Simulation summary

formula	space group	experiment	method	result
bismuth cobaltite	Pnma, no. 62	-	r2SCAN+U shifted to the HSE06 gap	refractive index at 589 nm for light polarized along a 3.93; RI at 589 nm (along b) 3.24; n (E ∥ c, λ = 589 nm) 3.11
LiAgBa2Br6	P21/c	-	r2SCAN+rVV10 shifted to the HSE06 gap	refractive index at 589 nm in a direction 19° from the a axis 1.92; principal index of refraction at λ = 589 nm with vibration direction 52° from c 1.94; RI at 589 nm (along b) 1.95
I6 Mn1 Th1	P-31m, no. 162	-	r2SCAN+U+rVV10 shifted to the HSE06 gap	refractive index at 589 nm (E ⊥ c) 2.21; n (E ∥ c, λ = 589 nm) 2.31
Ag1 As2 Na5	P63/mmc, no. 194	-	r2SCAN+rVV10 shifted to the HSE06 gap	refractive index at 589 nm (E ⊥ c) 2.77; n (E ∥ c, λ = 589 nm) 4.73
C12H14O2S	P-1, no. 2	-	r2SCAN+rVV10 shifted to the HSE06 gap	refractive index at 589 nm in a direction 30° from the a axis 1.62; principal index of refraction at λ = 589 nm with vibration direction 21° from c 1.88; index of refraction at 589 nm along a principal axis tilted 58° from b 1.97
Bi2MoO6	Pbca	-	r2SCAN shifted to the HSE06 gap	refractive index at 589 nm for light polarized along a 3.29; RI at 589 nm (along b) 2.94; n (E ∥ c, λ = 589 nm) 3.12
Ba1 Co1 O5 Sr2	I4/mcm, no. 140	-	r2SCAN+U shifted to the HSE06 gap	refractive index at 589 nm (E ⊥ c) 2.43; n (E ∥ c, λ = 589 nm) 2.77
Nb1 Rb1 S3	Cmc21, no. 36	-	r2SCAN+rVV10 shifted to the HSE06 gap	refractive index at 589 nm for light polarized along a 3.11; RI at 589 nm (along b) 2.86; n (E ∥ c, λ = 589 nm) 3.54
KNd(NH2)4	C2/c	-	r2SCAN shifted to the HSE06 gap	refractive index at 589 nm in a direction 49° from the a axis 1.66; principal index of refraction at λ = 589 nm with vibration direction 18° from c 1.70; RI at 589 nm (along b) 1.71
C14H21NO3Si	P-1	-	r2SCAN+rVV10 shifted to the HSE06 gap	principal index of refraction at λ = 589 nm with vibration direction 44° from c 1.56; refractive index at 589 nm in a direction 23° from the a axis 1.79; principal index of refraction at λ = 589 nm with vibration direction 53° from c 1.87
Br1 Cs1 Hg1	Fmmm, no. 69	-	r2SCAN+rVV10 shifted to the HSE06 gap	refractive index at 589 nm for light polarized along a 2.40; RI at 589 nm (along b) 2.23; n (E ∥ c, λ = 589 nm) 2.02
Mo1 Na2 O4 Sc1	P2/m, no. 10	-	r2SCAN+U shifted to the HSE06 gap	n(589 nm, E ⊥ ab) 1.96; refractive index at 589 nm for light polarized along a 2.16; RI at 589 nm (along b) 2.16
Cl5 Na1 Pu1	C2/c, no. 15	-	r2SCAN+rVV10 shifted to the HSE06 gap	refractive index at 589 nm in a direction 35° from the a axis 1.94; RI at 589 nm (along b) 1.94; principal index of refraction at λ = 589 nm with vibration direction 31° from c 2.04
O5 Pd1 Pm2 Ra1	P4/mbm, no. 127	-	r2SCAN shifted to the HSE06 gap	refractive index at 589 nm (E ⊥ c) 2.20; n (E ∥ c, λ = 589 nm) 2.28
RbSrNbS4	P21/m	-	r2SCAN+rVV10 shifted to the HSE06 gap	n (λ = 589 nm, E nearly ⊥ ab) 2.28; RI at 589 nm (along b) 2.34; refractive index at 589 nm in a direction 3° from the a axis 2.37
strontium hydroxyfluoride	Pmn21, no. 31	-	r2SCAN shifted to the HSE06 gap	refractive index at 589 nm for light polarized along a 1.52; RI at 589 nm (along b) 1.51; n (E ∥ c, λ = 589 nm) 1.51
C16H14N2OS	P21, no. 4	-	r2SCAN+rVV10 shifted to the HSE06 gap	RI at 589 nm (along b) 1.78; refractive index at 589 nm nearly normal to the bc plane 1.90; principal index of refraction at λ = 589 nm with vibration direction 7° from c 2.20
Mn3 O14 P4 Sr1	P21/c, no. 14	-	r2SCAN+U shifted to the HSE06 gap	RI at 589 nm (along b) 1.67; refractive index at 589 nm nearly normal to the bc plane 1.68; principal index of refraction at λ = 589 nm with vibration direction 9° from c 1.69
B10 Ba2 O17	P-1, no. 2	-	r2SCAN shifted to the HSE06 gap	index of refraction at 589 nm along a principal axis tilted 15° from b 1.61; refractive index at 589 nm in a direction 26° from the a axis 1.64; principal index of refraction at λ = 589 nm with vibration direction 35° from c 1.67
Ag2 S6 Sc2 U1	C2/m, no. 12	-	r2SCAN shifted to the HSE06 gap	principal index of refraction at λ = 589 nm with vibration direction 18° from c 2.48; refractive index at 589 nm in a direction 16° from the a axis 2.64; index of refraction at 589 nm along a principal axis tilted 6° from b 2.66
Cs2HfTe3O12	R-3m	-	r2SCAN shifted to the HSE06 gap	refractive index at 589 nm (E ⊥ c) 1.88; n (E ∥ c, λ = 589 nm) 1.93
brannerite-type cadmium metavanadate	-	-	r2SCAN shifted to the HSE06 gap	principal index of refraction at λ = 589 nm with vibration direction 9° from c 2.29; RI at 589 nm (along b) 2.40; refractive index at 589 nm nearly normal to the bc plane 2.56
BiSnSe	P3m1	-	r2SCAN+rVV10 shifted to the HSE06 gap	refractive index at 589 nm (E ⊥ c) 5.26; n (E ∥ c, λ = 589 nm) 5.51
zirconium selenite	P-3m1, no. 164	-	r2SCAN+rVV10 shifted to the HSE06 gap	refractive index at 589 nm (E ⊥ c) 2.01; n (E ∥ c, λ = 589 nm) 1.78
C30H26F8N4O2	P-1, no. 2	-	r2SCAN+rVV10 shifted to the HSE06 gap	refractive index at 589 nm in a direction 26° from the a axis 1.58; index of refraction at 589 nm along a principal axis tilted 40° from b 1.82; index of refraction at 589 nm along a principal axis tilted 50° from b 2.06
Mn(BH4)2	I41/acd	-	r2SCAN shifted to the HSE06 gap	refractive index at 589 nm (E ⊥ c) 1.73; n (E ∥ c, λ = 589 nm) 1.76
Ba3 Ce1 Mg1 S6	R-3c, no. 167	-	r2SCAN+rVV10 shifted to the HSE06 gap	refractive index at 589 nm (E ⊥ c) 2.60; n (E ∥ c, λ = 589 nm) 2.91
F2 Hg1 I1 Na1	P21/m, no. 11	-	r2SCAN+rVV10 shifted to the HSE06 gap	RI at 589 nm (along b) 1.87; principal index of refraction at λ = 589 nm with vibration direction 45° from c 1.91; refractive index at 589 nm in a direction 33° from the a axis 2.23
Br1 Cl3 K2 Pd1	Amm2, no. 38	-	r2SCAN+rVV10 shifted to the HSE06 gap	refractive index at 589 nm for light polarized along a 1.64; RI at 589 nm (along b) 1.88; n (E ∥ c, λ = 589 nm) 1.93
Ag1 As1 Se2	P3m1, no. 156	-	r2SCAN+rVV10 shifted to the HSE06 gap	refractive index at 589 nm (E ⊥ c) 3.47; n (E ∥ c, λ = 589 nm) 3.04
C12H14N4S2	P-1, no. 2	-	r2SCAN+rVV10 shifted to the HSE06 gap	index of refraction at 589 nm along a principal axis tilted 29° from b 1.57; refractive index at 589 nm in a direction 38° from the a axis 1.88; principal index of refraction at λ = 589 nm with vibration direction 13° from c 2.04
CaAl4O7	Pmn21	CaAl4O7 (C2/c): refractive index 1.64 (single crystal, approximate, 0.4% Nd)	r2SCAN shifted to the HSE06 gap	refractive index at 589 nm for light polarized along a 1.61; RI at 589 nm (along b) 1.61; n (E ∥ c, λ = 589 nm) 1.60